Simulation summary

PBEsol, harmonic gives tetragonal CuNa$_{5}$O$_{2}$Te (#123) (element: Na) a lowest Γ-point optical phonon frequency (PBEsol, negative if imaginary) of 92 cm⁻¹, a highest Γ-point phonon frequency without LO-TO splitting (PBEsol) of 640 cm⁻¹, a lowest phonon frequency at cell-doubling q-points (PBEsol, negative if imaginary) of 28 cm⁻¹, a PBEsol minimum phonon frequency ω$_{min}$ (negative if imaginary, otherwise set to 0) of 0 cm⁻¹, a PBEsol highest phonon frequency ω$_{max}$ of 691 cm⁻¹ and an average phonon wavenumber in GGA-PBEsol of 200 cm⁻¹.
anisotropic Eliashberg theory in PBEsol gives tetragonal Ni$_{5}$GaP (nickel gallium phosphide) (#123) an anisotropic Eliashberg T$_{c}$ of 0.0 K.
optB86b-vdW gives tetragonal F$_{2}$I$_{2}$K$_{2}$Sn (#139) a D$_{calc}$ of 3.97 g cm⁻³ and an energy above the convex hull of competing phases of 68 meV per atom.
r²SCAN+rVV10 predicts that eta-aluminium fluoride (remark: without LO-TO splitting) has a highest optical phonon frequency at Γ of 654 cm⁻¹.
PBEsol with the coupling to phonons predicts that cubic intermetallic TiTaRu$_{2}$ (#225) has an electronic specific heat coefficient γ of 13.04 mJ/(mol K²).
r2SCAN meta-GGA gives orthorhombic SnF$_{2}$ (stannous fluoride) (#60) a D$_{calc}$ of 4.96 g cm⁻³ and a cohesive energy of the solid of 4.08 eV atom⁻¹. When SnF2 (C2/c) is measured, the cohesive energy is 3.81 eV per atom (heats of formation). When SnF2 (monoclinic, C2/c) is measured, the density is 4.85 g/cm³.
DFT (PBE) predicts that orthorhombic MgCoSi$_{2}$ (magnesium cobalt silicide) (#63) has a D$_{calc}$ of 4.17 g cm⁻³, an energy above the convex hull of competing phases of 25 meV per atom, a cohesive energy of the solid of 4.27 eV atom⁻¹ and a total DOS at the Fermi energy of 0.36 per eV per atom.
r2SCAN meta-GGA predicts that plattnerite (lead dioxide) has a width of the hyperbolic energy window of 0.00 eV, a C* of 1, a lightness L* of 51, a CIE a* of 1, a CIELAB b* of 1 and a flat-surface solar absorptance of 80 %.